Calculated properties

cubic NaWO₃, temperature: 1200
functional: PET-MAD corrected by r2SCAN, by heating in classical dynamics
T_s (first symmetry-changing transition of the MD-averaged structure, DFT-corrected ML potential): 112 K

CsUTaO₆ (space group #74), temperature: 1200
functional: PET-OMat corrected by r2SCAN, by heating in classical dynamics
T_s (first symmetry-changing transition of the MD-averaged structure, DFT-corrected ML potential): 188 K

MgV₂O₆ (space group #139), temperature: 800
functional: PET-OMAD corrected by PBEsol, by heating in classical dynamics
T_s (first symmetry-changing transition of the MD-averaged structure, DFT-corrected ML potential): 75 K